First-principles data

PBEsol+DMFT predicts that cubic MnAl12 (space group Im-3) has a maximum dynamically screened moment of a d shell in the paramagnetic state of 0.208 Bohr magnetons, a largest instantaneous d-electron local moment of 1.948 Bohr magnetons and a m*/m_band of 1.087. PBEsol+DMFT gives tetragonal CaNi2As2 (space group P4/nmm) ((001) biaxial strain, ε_∥ = -4.5%, ε_⊥ = 0) a maximum dynamically screened moment of a d shell in the paramagnetic state of 0.086 Bohr magnetons, a largest instantaneous d-electron local moment of 0.983 Bohr magnetons and a m*/m_band of 1.255. PBEsol+DMFT gives trigonal BaCrV2O8 (space group P-3m1) (keeping the BaMoV2O8 lattice) a maximum dynamically screened moment of a d shell in the paramagnetic state of 1.940 Bohr magnetons and a largest instantaneous d-electron local moment of 2.301 Bohr magnetons. PBEsol+DMFT gives trigonal Fe2Ni3Ge (space group P-3m1) a maximum dynamically screened moment of a d shell in the paramagnetic state of 2.357 Bohr magnetons and a largest instantaneous d-electron local moment of 2.642 Bohr magnetons. PBEsol+DMFT predicts that cubic HoMn2 (space group Fd-3m) has a maximum dynamically screened moment of a d shell in the paramagnetic state of 1.119 Bohr magnetons, a largest instantaneous d-electron local moment of 2.360 Bohr magnetons and a m*/m_band of 2.332. PBEsol+DMFT predicts that tetragonal Sr2RhCoSi2 (space group P-4m2) ((001) biaxial strain, ε = +2.4%) has a maximum dynamically screened moment of a d shell in the paramagnetic state of 0.202 Bohr magnetons, a largest instantaneous d-electron local moment of 1.387 Bohr magnetons and a m*/m_band of 1.121. PBEsol+DMFT predicts that rhombohedral CoAg (space group R-3m) has a maximum dynamically screened moment of a d shell in the paramagnetic state of 1.473 Bohr magnetons, a largest instantaneous d-electron local moment of 1.813 Bohr magnetons and a m*/m_band of 5.691. PBEsol+DMFT gives orthorhombic NbTa2Pt2Al4 (space group C222) (external pressure of 4 GPa) a maximum dynamically screened moment of a d shell in the paramagnetic state of 0.230 Bohr magnetons, a largest instantaneous d-electron local moment of 1.757 Bohr magnetons and a m*/m_band of 1.044.